First-principles data

- Co8NiGe (space group Cmmm), u: 7.9, double counting: fixed, bands: r2scan, kelvin: 600: r2SCAN+DMFT at 600 K with U = 7.9 eV and a fixed double counting, paramagnetic energy gap from paramagnetic DMFT 0.0 eV, DMFT long-time local moment along one axis in the paramagnetic state, maximum over sites 0.58 μ_B, largest unscreened (instantaneous) local moment along one axis within DMFT 1.56 μ_B
- L12 Fe3Pt (space group Pm-3m): PBEsol+DMFT at 600 K with a fixed double counting, paramagnetic energy gap from paramagnetic DMFT 0.0 eV, largest unscreened (instantaneous) local moment along one axis within DMFT 2.63 μ_B, DMFT long-time local moment along one axis in the paramagnetic state, maximum over sites 2.24 μ_B
- LaMn2P4 (space group I4/mmm), double counting: fixed, bands: pbesol, kelvin: 600: PBEsol+DMFT at 600 K with a fixed double counting, paramagnetic energy gap from paramagnetic DMFT 0.0 eV, correlation-induced mass enhancement calculated with DMFT 1.88, γ_DMFT per f.u. 39.5 mJ/(mol K²), DMFT long-time local moment along one axis in the paramagnetic state, maximum over sites 0.89 μ_B, largest unscreened (instantaneous) local moment along one axis within DMFT 2.09 μ_B
- Sr3NiPt5 (space group P-3m1), double counting: fixed, kelvin: 600: PBEsol+DMFT at 600 K with a fixed double counting, paramagnetic energy gap from paramagnetic DMFT 0.0 eV, correlation-induced mass enhancement calculated with DMFT 1.16, γ_DMFT per f.u. 20.8 mJ/(mol K²), DMFT long-time local moment along one axis in the paramagnetic state, maximum over sites 0.15 μ_B, largest unscreened (instantaneous) local moment along one axis within DMFT 0.99 μ_B
- VRh2Pt (space group P4/mmm), double counting: fixed, bands: r2scan, kelvin: 600: r2SCAN+DMFT at 600 K with a fixed double counting, paramagnetic energy gap from paramagnetic DMFT 0.0 eV, correlation-induced mass enhancement calculated with DMFT 1.20, γ_DMFT per f.u. 9.5 mJ/(mol K²), DMFT long-time local moment along one axis in the paramagnetic state, maximum over sites 0.30 μ_B, largest unscreened (instantaneous) local moment along one axis within DMFT 1.84 μ_B
- RuIr2O6 (space group P4_2/mnm), double counting: following, bands: pbesol, kelvin: 600: PBEsol+DMFT at 600 K, paramagnetic energy gap from paramagnetic DMFT 0.0 eV, correlation-induced mass enhancement calculated with DMFT 1.19, γ_DMFT per f.u. 17.4 mJ/(mol K²), DMFT long-time local moment along one axis in the paramagnetic state, maximum over sites 0.30 μ_B, largest unscreened (instantaneous) local moment along one axis within DMFT 1.43 μ_B
- Ti3MnC4 (space group Pm-3m), double counting: fixed, bands: r2scan, kelvin: 600: r2SCAN+DMFT at 600 K with a fixed double counting, paramagnetic energy gap from paramagnetic DMFT 0.0 eV, DMFT long-time local moment along one axis in the paramagnetic state, maximum over sites 2.47 μ_B, largest unscreened (instantaneous) local moment along one axis within DMFT 2.85 μ_B
- Nb4Tc2O15 (space group C2/c), double counting: following, bands: r2scan, kelvin: 600: r2SCAN+DMFT at 600 K, paramagnetic energy gap from paramagnetic DMFT 0.0 eV, correlation-induced mass enhancement calculated with DMFT 1.36, γ_DMFT per f.u. 14.7 mJ/(mol K²), DMFT long-time local moment along one axis in the paramagnetic state, maximum over sites 0.36 μ_B, largest unscreened (instantaneous) local moment along one axis within DMFT 1.78 μ_B
- Mo3CrRh11Pt (space group Amm2), double counting: fixed, bands: r2scan, kelvin: 600: r2SCAN+DMFT at 600 K with a fixed double counting, paramagnetic energy gap from paramagnetic DMFT 0.0 eV, correlation-induced mass enhancement calculated with DMFT 1.39, DMFT long-time local moment along one axis in the paramagnetic state, maximum over sites 1.33 μ_B, largest unscreened (instantaneous) local moment along one axis within DMFT 2.51 μ_B
- 1T-vanadium(IV) selenide, double counting: fixed, bands: r2scan, kelvin: 600: r2SCAN+DMFT at 600 K with a fixed double counting, paramagnetic energy gap from paramagnetic DMFT 0.0 eV, DMFT long-time local moment along one axis in the paramagnetic state, maximum over sites 0.57 μ_B, largest unscreened (instantaneous) local moment along one axis within DMFT 1.88 μ_B
- Ni3BeSi4 (space group R-3m), double counting: fixed, bands: r2scan, kelvin: 600: r2SCAN+DMFT at 600 K with a fixed double counting, paramagnetic energy gap from paramagnetic DMFT 0.0 eV, correlation-induced mass enhancement calculated with DMFT 1.07
- NiPd2Au (space group P4/mmm), u: 4.7, double counting: fixed, kelvin: 600: PBEsol+DMFT at 600 K with U = 4.7 eV and a fixed double counting, paramagnetic energy gap from paramagnetic DMFT 0.0 eV, correlation-induced mass enhancement calculated with DMFT 1.70, γ_DMFT per f.u. 34.0 mJ/(mol K²), DMFT long-time local moment along one axis in the paramagnetic state, maximum over sites 0.60 μ_B, largest unscreened (instantaneous) local moment along one axis within DMFT 1.10 μ_B
- MnMo2O4 (space group Ima2), double counting: following, bands: pbesol, kelvin: 600: PBEsol+DMFT at 600 K, paramagnetic energy gap from paramagnetic DMFT 0.0 eV, DMFT long-time local moment along one axis in the paramagnetic state, maximum over sites 4.80 μ_B, largest unscreened (instantaneous) local moment along one axis within DMFT 4.82 μ_B
- ZrTiCr2Ge2 (space group Pmc21), double counting: fixed, bands: pbesol, kelvin: 600: PBEsol+DMFT at 600 K with a fixed double counting, paramagnetic energy gap from paramagnetic DMFT 0.0 eV, correlation-induced mass enhancement calculated with DMFT 2.52, γ_DMFT per f.u. 45.9 mJ/(mol K²), DMFT local moment m_loc on long timescales 1.62 μ_B, DMFT local moment μ_loc (instantaneous) 2.64 μ_B
- Pr3Lu3CrSbTe (space group Pnnm): r2SCAN+DMFT at 600 K with a fixed double counting, paramagnetic (remark: 4f levels left out; 4f moments left out) energy gap from paramagnetic DMFT 0.0 eV, DMFT local moment μ_loc (instantaneous) 3.97 μ_B, DMFT local moment m_loc on long timescales 3.78 μ_B
- BaCo2Ge2 (space group I4/mmm), double counting: fixed, kelvin: 600: r2SCAN+DMFT at 600 K with a fixed double counting, paramagnetic energy gap from paramagnetic DMFT 0.0 eV, correlation-induced mass enhancement calculated with DMFT 1.35